Task: estimate the HSE06 result for orthorhombic dicalcium plumbide(100) (Pnma, orthorhombic) (7.4 Å thick film).
Answer: computed smallest direct gap 0.481 eV
When bulk Ca2Pb (PbCl2 type, Pnma) is measured, the band gap is 0.46 eV.

Q: What does N12 give for the neutral hydrogen interstitial (H_i) in monoclinic ordered Ta0.375Nb0.625As0.375P0.625 (Cm, monoclinic) (supercell of 32 atoms)?
A: The density of states within about 0.4 eV of the Fermi level is 0.278 states/eV per atom.

Task: estimate the HSE03 result for a (110)-oriented slab of radium telluride (thickness: approx. 13 Å).
Answer: computed band gap 1.85 eV

Task: estimate the GGA-PBEsol result for tetragonal Fe2Ba2OSe2F2(100) (I4/mmm, tetragonal) (4.1 Å thick film) (remark: doubtful: the gap is so narrow that the bands may be crossed or inverted).
Answer: computed band gap 0.14 eV

Task: estimate the PBEsol+U result for a substitutional calcium impurity at the vanadium site (Ca_V) in alpha-zinc orthovanadate (1-in-4 replacement) (remark: doubtful: the moment doesn't fit the electron count, so bands are partly filled on this k-mesh).
Answer: net spin moment of the cell 2.5 μB and largest spin moment on one atom 0.772 μB

Q: What does GGA-PBEsol give for a substitutional osmium impurity at the iron site (Os_Fe) in tetragonal PdPtFe2Si2 (P4mm, tetragonal) (1-in-8 replacement)?
A: The density of states within about 0.4 eV of the Fermi level is 0.655 states/eV per atom, the spin polarisation near the Fermi level is -57.37 %, the net spin moment of the cell is 13.39 μB and the largest spin moment on one atom is 1.904 μB.

Q: What does r2SCAN+D4+SOC give for a neutral Si vacancy in Hg4SiSe6 (Cc) (44-atom cell, from the pure elements) (remark: doubtful: it includes the strain energy of another functional's geometry)?
A: The defect formation energy is 3.03 eV.

Q: What does r2SCAN+rVV10 give for the neutral sulfur vacancy (V_S) (site 3 of 5) in monoclinic Pb5Mg2S5Se2 (Cm, monoclinic) (42-atom cell, chemical potentials of the pure elements)?
A: The defect formation energy is 2.38 eV.

Q: What does GGA-PBEsol give for a neutral Si vacancy (next to 2 Si and 2 Sn) in Sn5Ge3Si4 (P1) (24-atom cell, from the pure elements) (remark: doubtful)?
A: The defect formation energy is 1.12 eV.

Task: estimate the HSE06 result for tetragonal IrTaHf2(110) (P4/mmm, tetragonal) (4.6 Å thick film) (remark: doubtful: it includes the strain energy of another functional's geometry).
Answer: surface energy 1.84 J/m²

Task: estimate the HISS result for trigonal InCdRbCl6(11-20) (P312, trigonal) (13.3 Å thick film).
Answer: electron affinity 3.59 eV

Q: What does r²SCAN give for the (110) surface of VWGeSi3 (P4mm) (6.8 Å film)?
A: The work function is 4.28 eV.